First-principles data

Task: estimate the RPBE ΔSCF on r²SCAN+rVV10 geometries result for a Cl atom (in Cl4Ta; bonded to Ta) of reacted TaCl5 (split into Cl4Ta (on W) and Cl (on W)) on bare W(110) slab (coverage 0.88 × 10¹⁴ cm⁻²) (remark: not checked against measurements; other products may be lower).
Answer: ΔE_B(Cl 2p3/2) + Φ(adsorbate-free surface), relative to the average over 5 Cl bonded to Ta in gaseous TaCl5 -2.69 eV

Task: estimate the HSE06-D3(BJ)//r²SCAN+rVV10 result for the etch step (*O)3SiF + HF(g) + H2O(g) → (*O)2SiF2 + *OH + H2O(g) (HF breaking the Si-O back bond, with H2O as the proton's relay) on amorphous SiO2 with 4.1 F per nm² (at the Si that starts bonded to F at 1.56, O at 1.61, O at 1.62 and O at 1.64 Å, whose 1.64 Å bond breaks, 1.45 nm² cell) (remark: not checked against measurements; one patch of a glass that a learned potential made; one site of one small amorphous model; the surface is metastable, as it has a lower form).
Answer: energy of co-adsorption of both molecules prior to reaction (exothermic negative) -0.95 eV, E(separated products) − E(separated reactants) -1.19 eV, ΔE on going from isolated reactants to isolated products at the preferred site among those tested -1.33 eV, energy of reaction from infinitely separated reactants to surface-bound products prior to desorption -1.77 eV and energy required to desorb the volatile reaction product 0.59 eV

Task: estimate the binary-encounter-Bethe (BEB) theory on G0W0 levels//ωB97X-D3(BJ) result for gaseous HfF4(OH2) (name: aquatetrafluorohafnium) (remark: not checked against measurements).
Answer: electron-impact TICS at 15 eV 0.0720 Å², electron-impact TICS at 20 eV 1.83 Å², electron-impact TICS at 30 eV 5.05 Å², electron-impact TICS at 50 eV 8.52 Å², electron-impact TICS at 70 eV 10.0 Å² and electron-impact TICS at 100 eV 10.7 Å²

Task: estimate the RPBE//rev-vdW-DF2 result for the elementary step CH3CH2OH* → CH3CH2O* + H* on Mo(110) precovered with 2.3 cyclopentadienyl groups per nm² (surface cell area 1.75 nm²) (remark: the reactant is unbound in this method, so this means little).
Answer: E_TS − E_IS, with the adsorbed reactant as initial state 0.30 eV

Task: estimate the TASK result for the H interstitial near the amorphous SiO2/monolayer MoS2 interface (0.4 Å into monolayer MoS2 from interface 1, bonded to 1 O in charge state +1 and to 1 S in charge state -1) (remark: one site in one model; includes a wider rearrangement of the stack; its depth differs with its charge; the same calculation in HSE06 missed its lab check).
Answer: U_eff = E(q+1) + E(q−1) − 2E(q) at q = 0 0.36 eV

Task: estimate the PBEsol ΔSCF on r²SCAN+rVV10 geometries result for a C atom (in C8H21N2Si; bonded to N and 3 C; C-N 1.48 Å, C-C 1.53 Å) of reacted SiH2(NHtBu)2 (split into C8H21N2Si (on Si) and H (on Si)) on bare Si(100) in the p(2×2) buckled-dimer reconstruction (coverage 0.42 × 10¹⁴ cm⁻²) (remark: its lab check passed, but had no case like this; other products may be lower).
Answer: C 1s BE (vs. E_vac of the adsorbate-free surface, one-point calibration to experiment) 291.58 eV

Q: What does HSE06 give for O interstitial near the amorphous HfO2/amorphous InGaZnO4 interface (in amorphous HfO2, 5.5 Å away from interface 2, relaxed coordination 2 × Hf + 1 × O in charge state +2 and 3 × Hf in charge state -2) (remark: one site in one model; shallow levels aren't counted; the defect moves or rebonds away from this site)?
A: The energetically favored charge state with the Fermi level at the top of the valence band of amorphous InGaZnO4 is 2 e and the stable defect charge for the Fermi level at the bottom of the conduction band of amorphous InGaZnO4 is -2 e.

Task: estimate the r2SCAN result for amorphous indium gallium oxide (In:Ga = 2:1 in atomic ratio) with interstitial oxygen (at a site where it rests at charge 0 as a peroxide ion, with O bonded to Ga at 2.14 Å, In at 2.24 Å, In at 2.44 Å, and O bonded to Ga at 2.05 Å, In at 2.23 Å, In at 2.40 Å, In at 2.63 Å) (remark: a learned potential made the glass; not checked against measurements, and a related check on crystals missed; a single hole may be bound too weakly; one site in one model; a lower form of another sort isn't counted).
Answer: (0/-) CTL above the VBM 0.49 eV and (-/2-) CTL above the VBM 0.37 eV

Task: estimate the r²SCAN+rVV10//rev-vdW-DF2 result for SiI2 adsorbed on Si-terminated HfSi(210) (axes b < c < a) (remark: the same calculation in rev-vdW-DF2 missed its lab check on binding energies).
Answer: harmonic-oscillator adsorption free energy at 10 Pa, 200 °C -2.10 eV, harmonic-oscillator adsorption free energy at 10 Pa, 300 °C -1.83 eV and harmonic-oscillator adsorption free energy at 10 Pa, 400 °C -1.57 eV

Task: estimate the optB88-vdW//rev-vdW-DF2 result for the reaction Ni(CH2CHCH2)(Cp)* → Ni(Cp)* + CH2CHCH2* on Al-terminated Ni2Al3(10-11) (remark: the same calculation in rev-vdW-DF2 missed its lab check).
Answer: E_TS − E_IS, with the adsorbed reactant as initial state 0.31 eV and apparent activation energy relative to the gas-phase reactant -0.96 eV

Q: What does r²SCAN with a full core hole give for an O atom (neighbours Zn at 2.00 Å (which has 4 O), In at 2.09 Å (5 O), In at 2.10 Å (5 O), Zn at 2.14 Å (5 O)) in amorphous 2:1:3 indium-gallium-zinc oxide (undefected host, quenched structure no. 7, broadening width 1 eV, energies corrected to reproduce the experimental peak in ZnO) (remark: not checked against measurements; a learned potential made the glass)?
A: The absolute height of the 1st of 3 peaks in the oxygen K-edge absorption spectrum is 0.87 Mb, the X-ray absorption cross-section σ at the 2nd of 3 O K-edge peaks is 0.85 Mb and the O K-edge XANES peak cross-section (peak 3 of 3) is 0.55 Mb.

Q: What does r2SCAN give for substitutional tin on an molybdenum site in a-Mo2C (averaged over the different sites) (remark: not checked against measurements; a learned potential made the glass)?
A: The energy of substitution with Sn and Mo chemical potentials taken from the bulk elements is 1.35 eV.

Task: estimate the PBEsol ΔSCF on r²SCAN+rVV10 geometries result for a C atom (bonded to O and W; one of 5 alike) of intact adsorbed W(CO)6 on bare monoclinic HfO2(-111) (coverage 0.76 per nm²) (remark: its lab check passed, but had no case like this).
Answer: C 1s BE (vs. E_vac of the adsorbate-free surface, one-point calibration to experiment) 292.13 eV

Q: What does r²SCAN+rVV10 give for the reaction Al-O + NH3 → Al-NH2 + H-O of one molecule with one Al-O bond in amorphous Al3O3N (at one 1.98 Å bond picked as typical, with the attacked Al bonded to 3 O and 2 N, and the leaving O to 3 Al at angles of 88° and 123° to the bond, in the product) (remark: a learned potential made the glass; other bonds change too)?
A: The Bader atomic charge Q of the attacked aluminum centre is 2.46 e, the q_Bader(leaving O) is -1.50 e, the QTAIM charge of the molecule's N atom is -1.73 e and the q_Bader(transferred H) is 0.60 e.

Q: What does PBEsol give for Y-doped monoclinic Hf0.5Zr0.5O2 (P21/c) with Y on 12.5% of cation sites and charge-compensating vacancies on 3.12% of O sites (ε_xx = ε_yy = -2% referred to the polar phase's (001) plane, this phase's own lowest-energy orientation, one SQS realization, Hf14Zr14Y4O62) (remark: not checked against measurements)?
A: The film energy relative to the polar orthorhombic phase (Pca2_1) film is -11.2 meV per formula unit.

Task: estimate the r²SCAN+rVV10 result for a Cl atom (in Cl3Si; bonded to Si; one of 3 alike) of the adsorbed product of the step O-H* + SiCl4 → O-SiCl3* + HCl on OH/H-terminated Ge(100)-(2×1) (one of each per dimer, all OH on the same side of the dimer row) (coverage 0.78 × 10¹⁴ cm⁻²) (remark: the product may have lower forms).
Answer: bond length d(Cl-Si) 2.05 Å and perpendicular height above the outermost heavy atom of the adsorbate-free substrate 0.6 Å